Calculated properties

polar orthorhombic Hf₀.₅Zr₀.₅O₂ (space group Pca2_1) with 6.25% of the cations replaced by Gd and 6.25% by Ta (stress-free, one quasi-random Hf14Zr14Gd2Ta2O64 cell, uniform polarization reversal through the tetragonal structure) was studied in HSE06 on r²SCAN+rVV10 geometries (remark: not checked against measurements; probably an upper bound), where its switching barrier equals 47.4 meV per formula unit.
Within r2SCAN, the V_Al–H complex in AuAl₂ (purple plague) (space group Fm-3m, No. 225) (H next to 1 Au and 1 Al) is found to have a shortest H-Au distance of 1.77 Å, a shortest H-Al distance of 1.83 Å and a distance of H from the nearest ideal Al site (a vacated one) of 1.32 Å.
A surface O atom (bonded to H, and to C of the adsorbate; accepting an H bond from O, donating an H bond to O; 1.3 Å above the adsorbate-free surface's top heavy atom) beside reacted COF2 (turned into CHF2O2 (with OH from the slab, on Si)) on hydroxylated α-cristobalite SiO₂(101) (single silanols, 4.9 OH/nm²) (coverage 0.61 per nm²) was studied in r²SCAN ΔSCF on r²SCAN+rVV10 geometries (remark: its lab check passed, but had no case like this; other products may be lower), where its core-level O 1s binding energy (from the vacuum level of the adsorbate-free surface, calibrated to one measured line) equals 539.38 eV, its core-level O 1s binding-energy shift (relative to the substrate's own line) equals 1.41 eV, its initial-state part of the O 1s shift (relative to the substrate's own line) equals 0.67 eV and its final-state (screening) part of the O 1s shift (relative to the substrate's own line) equals 0.74 eV.
Within r²SCAN with semicore states, an In atom (bonded to 5 O at 2.09 to 2.19 Å) in a-InGaZnO₄ model prepared by cooling at 270 K/ps (defect-free, quenched sample 7) (remark: such values missed their lab check, which had only other elements; a learned potential made the glass) is found to have a quadrupole coupling C_Q of ¹¹⁵In of 247 MHz.
An O atom (neighbours Ga at 1.86 Å (which has 5 O), Ga at 1.90 Å (5 O), In at 2.12 Å (4 O); 3.18 Å from the defect) at an O vacancy (charge +1; the missing O was bonded to 1 In and 3 Ga; nearest metals In at 2.0 Å, Ga at 2.1 Å, Ga at 2.2 Å, Ga at 2.4 Å and Ga at 3.1 Å) in amorphous In-Ga-O with In:Ga = 1:2 was studied in r2SCAN (remark: a learned potential made the glass; this form is never the stable one in HSE06), where its net s spin on the atom (in its PAW sphere) equals 0.009 electrons and its net p spin on the atom (in its PAW sphere) equals 0.062 electrons.
Within transition-state theory on optB88-vdW//r²SCAN+rVV10, bis(ethylcyclopentadienyl)ruthenium adsorbed on a full inhibitor layer of HCOOH (bound by HCOOH → CHO2* + ½ H2; 6.7 per nm²) on bare copper(111) (1.48 nm² cell) (remark: not checked against measurements; with estimated vibrations) is found to have a Arrhenius activation energy of molecular desorption (250 °C) of 1.04 eV, a log10 of the rate constant of molecular desorption in s⁻¹ (150 °C) of 5.9, a log10 of the rate constant of molecular desorption in s⁻¹ (250 °C) of 8.3 and a log10 of the rate constant of molecular desorption in s⁻¹ (350 °C) of 9.8.
An F atom (in FSi; bonded to Si) of reacted SiF2 (split into FSi (on Ni and Si) and F (on Si)) on NiSi(010) (clean surface, Pnma indexing, b = shortest axis) (coverage 0.89 per nm²) was studied in PBEsol ΔSCF on r²SCAN+rVV10 geometries (remark: its lab check passed, but had no case like this; the thin slab distorts; the surface is metastable, as it has a lower form; other products may be lower), where its core-level F 1s binding energy (from the Fermi level, calibrated to one measured line) equals 685.05 eV.
electron-impact ion-pair formation from gas-phase CHF=CF giving C₂HF⁺ and F⁻ (parent molecule: 1,2-difluorovinyl radical) was studied in r²SCAN-D4//ωB97X-D3(BJ) (remark: not checked against measurements), where its thermochemical threshold energy at 0 K equals 10.27 eV.
Within RPBE on r²SCAN geometries, the intrinsic I2 fault on the (0001) plane in Hf (hafnium) (space group P6₃/mmc, No. 194) (under 3% tensile strain along the plane's normal, counting the work against that constant stress) (remark: not checked against measurements) is found to have a fault energy of 235 mJ/m².
a SrTiO₃-based perovskite alloy with 3 Y on the Sr sublattice and 3 Al on the Ti sublattice per 8 formula units (one quasi-random cell, stress-free, space group P1, pseudocubic axes a ≤ b ≤ c) was studied in LDA (remark: not checked against measurements; omits the quantum motion that keeps real SrTiO3 non-polar; includes local shifts around the defects), where its mean polar displacement of Ti along a equals 0.002 Å, its mean polar displacement of Ti along b equals 0.019 Å and its mean polar displacement of Ti along c equals 0.023 Å.
Within harmonic transition-state theory on r²SCAN+rVV10//rev-vdW-DF2, the breakup of surface-bound SiH₄ into an adsorbed SiH₃ fragment and one hydrogen adatom on the scandium/silicon-terminated (010) face of ScSi (c the shortest axis, b the longest) (remark: the same calculation in rev-vdW-DF2 missed its lab check on barriers) is found to have a log10 of the forward rate constant in s⁻¹ (200 °C) of 10.0, a log10 of the forward rate constant in s⁻¹ (300 °C) of 10.5, a log10 of the forward rate constant in s⁻¹ (400 °C) of 10.8, a log10 of the backward rate constant in s⁻¹ (300 °C, per site at unit coverages) of 7.6 and a log10 of the reaction probability per collision from the gas (300 °C) of 0.0.
In the lab, WSi2 (I4/mmm) shows a work function of 4.62 eV. Within r²SCAN+rVV10//rev-vdW-DF2, a (001)-oriented surface of WSi₂ (tungsten disilicide) (space group I4/mmm, No. 139) (outer planes as cut: Si/Si/W/Si at depths of 0.0/1.3/2.6/3.9 Å, axes: 3.2 × 3.2 × 7.9 Å) (remark: not checked against measurements) is found to have a work function of 5.32 eV.
monoclinic Hf₀.₅Zr₀.₅O₂, space group P21/c, doped with samarium (12.5% of cation sites) and containing 3.12% compensating oxygen vacancies (stress-free, one quasi-random Hf14Zr14Sm4O62 cell) was studied in r²SCAN+rVV10, where its density equals 7.825 g/cm³ and its effective polar phonon frequency equals 332 cm-1.
monoclinic (P21/c) HfO2 with Sn on 18.8% of the cation sites (stress-free, one quasi-random Hf26Sn6O64 cell) was studied in LDA (remark: not checked against measurements), where its mean optical permittivity equals 4.97.
Within HSE06, Ce on Ga's site in wurtzite GaN (space group P63mc) is found to have a distance from the Ce atom to its nearest neighbour, N (charge +1) of 2.14 Å, a displacement of the Ce atom from the lattice site (charge +1) of 0.05 Å, a distance from the Ce atom to its nearest neighbour, N (charge 0) of 2.25 Å and a displacement of the Ce atom from the lattice site (charge 0) of 0.02 Å.
The reaction SiH2* → SiH* + H* (decomposition of an adsorbed fragment; the group's H moves to a surface Si atom that is bonded to its site) bridging neighbouring atoms of two dimers in one row (Si and Si) on otherwise clean Si(001)-2×1 under +3.0% in-plane strain (2.51 nm² cell) was studied in HSE06-D3(BJ)//r²SCAN+rVV10 (remark: r2SCAN+rVV10 missed its lab check on barriers; a bare dimer is flat rather than buckled in some state; a state with two lone dangling bonds may have a lower, spin-polarized form; on this stretched face a flat dimer may be lower; the reference surface isn't in its lowest form), where its activation barrier (from the start of the path) equals 1.02 eV, its reverse barrier equals 0.89 eV and its overall barrier (largest rise from any state to a later one) equals 1.03 eV.
The reaction Ru(CO)4* → Ru(CO)4(g) at the added Ru atom (originally bonded to 3 Ru) on Ru(0001) with a single adatom (1.57 nm² cell) was studied in r²SCAN+rVV10 (remark: not checked against measurements; a state may be metastable; its electronic state is in doubt), where its desorption energy of the etch product equals 4.05 eV.
Within optB88-vdW//rev-vdW-DF2, the reaction MoO2(NH)Br* → MoO2NBr* + H* on Mo/N-terminated β-Mo2N(001) (remark: the same calculation in rev-vdW-DF2 missed its lab check; the program warned about an electronic state) is found to have an activation barrier from the adsorbed reactant of 1.64 eV.
the reaction Rh(Cp)* + O* → Rh* + cyclo[CH(O)CHCHCHCH]* on Rh(111) was studied in harmonic transition-state theory on r²SCAN+rVV10//rev-vdW-DF2 (remark: the same calculation in rev-vdW-DF2 missed its lab check on barriers; the saddle is only one stage's, and another may be higher; DFT didn't follow the whole path; the slab's lower magnetic state isn't used), where its log10 of the forward rate constant in s⁻¹ (200 °C, per site at unit coverages) equals -11.6, its log10 of the forward rate constant in s⁻¹ (300 °C, per site at unit coverages) equals -7.5, its log10 of the forward rate constant in s⁻¹ (400 °C, per site at unit coverages) equals -4.6 and its log10 of the backward rate constant in s⁻¹ (300 °C, per site at unit coverages) equals 3.5.
The reaction Si-O + H2 → Si-H + H-O of one molecule with one Si-O bond in methylated silica glass (SiCOH) with three Si atoms for every two methyl groups (simulation cell Si₂₇C₁₈O₄₅H₅₄) (at one 1.63 Å bond picked for a low product, with the attacked Si bonded to 3 O and 1 C, and the leaving O to 2 Si at an angle of 140° to the bond, in the product) was studied in r²SCAN+rVV10 (remark: the glass is a bond-switching model), where its Bader charge of the attacked Si equals 3.01 e, its Bader charge of the leaving O equals -1.47 e, its Bader charge of the molecule's attacking H equals -0.67 e and its Bader charge of the transferred H equals 0.65 e.
Within HSE06, a regular Hf-O bond near the interface of HfO2/nitrided SiO2 on Si(001) (1.1 Å into the amorphous SiO2 from interface 2, the first interface of SiO2 with HfO2, total charge 0, reaction: Hf-O + H2O → Hf-OH + H-O) (remark: one path at one site in one model; the end is hardly a minimum; not checked against measurements) is found to have a reaction energy (final less initial state) of 2.17 eV.
the reaction CoH(CO)₄(g) + e⁻ → Co(CO)₄⁺(g) + H⁻(g) + e⁻ was studied in B2GP-PLYP-D3(BJ)//ωB97X-D3(BJ) (remark: not checked against measurements; the double hybrid and the other functionals disagree; a ground state's spin is unsure), where its thermochemical threshold energy at 0 K equals 11.09 eV.
the gas-phase dissociation GeMe(NH2)2⁻ → Ge(NH2)2 + CH3⁻ was studied in ωB97M-V//ωB97X-D3(BJ) (remark: not checked against measurements), where its dissociation energy at 0 K equals 2.32 eV.
An In atom (bonded to 5 O; 3.86 Å from the defect) at an O vacancy (charge 0; the missing O was bonded to 1 In, 2 Ga and 1 Zn; nearest metals Ga at 1.5 Å, In at 1.9 Å, Zn at 2.0 Å, Ga at 2.4 Å and In at 3.2 Å) in amorphous InGaZnO_x (In/Ga/Zn molar ratio 2/1/3) was studied in r2SCAN (remark: such values missed their lab check, which had only other elements; a learned potential made the glass), where its quadrupole coupling C_Q of ¹¹⁵In equals 236 MHz and its field-gradient asymmetry η equals 0.57.
Within a mean-field microkinetic model on rev-vdW-DF2 (worse than guessing on published processes), thermal ALD of Mo on Mo(110) from Mo(N(CH3)2)4, then (CH3)2NNH2 (doses: 10 Pa for 2 s then 100 Pa for 10 s, with 5 s purges) (remark: this model missed its lab check; the model has no sink for the precursor's carbon, so any that stays limits growth; saturation is unsure, as dense layers rebuild the surface; no growth of Mo, with solid C favoured; that may be false, as this functional puts deposition too far uphill; not yet steady) is found to have a net Mo growth per cycle (100 °C) of 0.00 atoms/nm².
Within PBEsol on r²SCAN+rVV10 geometries, C_N at the 180° (11-20) domain wall in wurtzite AlN (the armchair inversion boundary, charge -1, one defect per 107 Å² of wall) (remark: not checked against measurements; uncorrected for its images' field, which can attract the wall) is found to have a binding energy to the wall (positive if they attract) of -0.007 eV and a size of its energy difference between the two domains of 0.000 eV.
cubic zinc-blende Al₀.₈₃Sc₀.₁₇N with 2.08% of the cations substituted by Gd (stress-free, one quasi-random Al39Sc8GdN48 cell) was studied in LDA (remark: not checked against measurements), where its energy relative to the wurtzite phase equals 72.8 meV per formula unit.
Within optB88-vdW//rev-vdW-DF2, Al(Me-amd)(CH3)2 adsorbed on Al-terminated θ-CuAl2(001) (Me-amd: N,N'-dimethylacetamidinate) (remark: the same calculation in rev-vdW-DF2 missed its lab check on binding energies; some starts fell apart, so it may be short-lived) is found to have a harmonic free energy of adsorption at 10 Pa (200 °C) of -0.20 eV, a harmonic free energy of adsorption at 10 Pa (300 °C) of 0.16 eV and a harmonic free energy of adsorption at 10 Pa (400 °C) of 0.51 eV.
Within transition-state theory on optB88-vdW//r²SCAN+rVV10 (no better than guessing on published processes), the initial uptake of tricarbonyl(trimethylenemethane)ruthenium after the inhibitor butylphosphonic acid (100 Pa; a layer with a one-molecule gap in each cell wherever it stays) on non-crystalline WO₃ bearing 4.1 surface OH per nm² to mimic the native oxide of W metal in comparison with non-crystalline SiO₂ bearing 4.1 surface OH per nm² (precursor at 10 Pa) (remark: r2SCAN+rVV10 missed its lab check on sticking probabilities; first steps on ideal surfaces, not a film's selectivity; one patch of a glass that a learned potential made; the reference surface relaxed to a lower form; the slab has a lower form; this approach missed its lab check on selectivity; uptake on SiO2 may be too high; uptake on oxidised W is rough) is found to have a log10 of the uptake rate on oxidised W over that on SiO2 (150 °C) of 12.6.
A (100)-oriented surface of Mo₅Si₃ (pentamolybdenum trisilicide) (space group I4/mcm, No. 140) (outer planes as cut: Si2/Mo2/Mo2Si2/Mo2 at depths of 0.0/0.9/1.6/2.4 Å, axes: 9.7 × 9.7 × 4.9 Å) was studied in RPBE//rev-vdW-DF2 (remark: not checked against measurements), where its work function equals 4.82 eV.
CH₂CCH₂ adsorption on Si-terminated MnP-type RhSi(011), axes ordered b < a < c was studied in rev-vdW-DF2, where its zero-point energy change on adsorption equals 0.1 eV, its net Bader charge on the adsorbate equals -1.25 e, its work function change on adsorption (one adsorbate per 1.58 nm²) equals -0.19 eV and its highest harmonic wavenumber of the adsorbate equals 3084 cm-1.
An Al atom (bonded to 3 C, and to O of the surface) of intact adsorbed AlMe3 on hydroxylated α-Al₂O₃(0001) surface with 15.3 bridging OH groups per nm² (coverage 0.73 per nm²) was studied in r²SCAN ΔSCF on r²SCAN+rVV10 geometries (remark: its lab check passed, but had no case like this; its calibration, in a metal, may not carry over), where its core-level Al 2p3/2 binding energy (from the vacuum level of the adsorbate-free surface, calibrated to one measured line) equals 76.88 eV.